r²SCAN gives AmAg₆F₁₂ [No. 2] an electrons per atom (filled shells, Ag 4d) of 9.7, a band centre from the valence band top (filled shells, Ag 4d) of -1.52 eV, an electrons per atom (filled shells, Am 6d) of 1.1, a band centre from the valence band top (filled shells, Am 6d) of -4.99 eV, an electrons per atom (filled shells, Am 5f) of 5.8 and a band centre from the valence band top (filled shells, Am 5f) of -1.58 eV. r²SCAN predicts that NiNb4Se8 [P63/mmc] has an electrons per atom (filled shells, Ni 3d) of 8.6, a band centre from the Fermi level (filled shells, Ni 3d) of -2.73 eV, an electrons per atom (filled shells, Nb 4d) of 4.2, a band centre from the Fermi level (filled shells, Nb 4d) of -2.71 eV, an electrons per atom (filled shells, Se 4p) of 4.4 and a band centre from the Fermi level (filled shells, Se 4p) of -3.43 eV. r2SCAN+rVV10 gives C₁₂H₂₀N₆O₂ [No. 2] an electrons per atom (filled shells, N 2p) of 3.4 and a band centre from the valence band top (filled shells, N 2p) of -5.14 eV. r2SCAN+rVV10 predicts that C₁₆H₁₂FeN₈ [No. 15] has an electrons per atom (filled shells, Fe 3d) of 6.5, a band centre from the valence band top (filled shells, Fe 3d) of -1.17 eV, an electrons per atom (filled shells, C 2p) of 2.5, a band centre from the valence band top (filled shells, C 2p) of -5.95 eV, an electrons per atom (filled shells, N 2p) of 3.4 and a band centre from the valence band top (filled shells, N 2p) of -5.24 eV. r2SCAN+U+rVV10 gives Cr₃TeBr₇ [No. 156] an electrons per atom (filled shells, Br 4p) of 5.4 and a band centre from the valence band top (filled shells, Br 4p) of -2.39 eV. r²SCAN gives AgCuY₃ [No. 63] an electrons per atom (filled shells, Y 4d) of 2.1, a band centre from the Fermi level (filled shells, Y 4d) of -1.47 eV, an electrons per atom (filled shells, Cu 3d) of 9.7, a band centre from the Fermi level (filled shells, Cu 3d) of -2.97 eV, an electrons per atom (filled shells, Ag 4d) of 9.7 and a band centre from the Fermi level (filled shells, Ag 4d) of -5.38 eV. r²SCAN predicts that InMg₄La₁₅ [No. 123] has an electrons per atom (filled shells, In 5p) of 2.1 and a band centre from the Fermi level (filled shells, In 5p) of -1.25 eV. r2SCAN+rVV10 gives Pu₂OBr₈ [No. 71] an electrons per atom (filled shells, Br 4p) of 5.1 and a band centre from the valence band top (filled shells, Br 4p) of -1.39 eV. r2SCAN+rVV10 gives PaMgI₆ [No. 12] an electrons per atom (filled shells, Pa 6d) of 2.4, an electrons per atom (filled shells, Pa 5f) of 1.9, a band centre from the valence band top (filled shells, Pa 5f) of -0.89 eV, an electrons per atom (filled shells, I 5p) of 5.3 and a band centre from the valence band top (filled shells, I 5p) of -2.66 eV. r²SCAN gives ZnPt₄Ba₂As₃ [No. 115] an electrons per atom (filled shells, As 4s) of 1.7, a band centre from the Fermi level (filled shells, As 4s) of -11.60 eV, an electrons per atom (filled shells, As 4p) of 3.8 and a band centre from the Fermi level (filled shells, As 4p) of -4.08 eV. r²SCAN predicts that Al₃AuLa₄ [No. 123] has an electrons per atom (filled shells, Al 3p) of 1.9 and a band centre from the Fermi level (filled shells, Al 3p) of -1.39 eV. r2SCAN+rVV10 predicts that WTaTeSe₃ [No. 6] has an electrons per atom (filled shells, Ta 5d) of 4.0, an electrons per atom (filled shells, W 5d) of 5.0, a band centre from the valence band top (filled shells, W 5d) of -2.58 eV, an electrons per atom (filled shells, Te 5s) of 1.8, a band centre from the valence band top (filled shells, Te 5s) of -11.05 eV and an electrons per atom (filled shells, Te 5p) of 4.1.